* Sr2GdRuO6 (P21/c): r2SCAN meta-GGA ΔG(*OH) 0.34 eV, overpotential for water oxidation to O₂ 0.65 V, Gibbs free energy change for converting adsorbed OH to adsorbed O 1.50 eV, unsigned offset of the step free energy ΔG(OH → O) from 1.6 eV 0.10 eV
* KLa12Ag3Ge4S28 (P3): r2SCANh total magnetic moment per atom 0.00 μB/atom
* Ca3Si2P4 (P21/c), Co_Si: r2SCAN, against HSE06's band edges acceptor level above the VBM 0.41 eV, trap depth of the deepest defect level, relative to the nearest band edge 0.41 eV
* stannite CuZn2InSe4: r2SCAN+rVV10 bulk modulus 66 GPa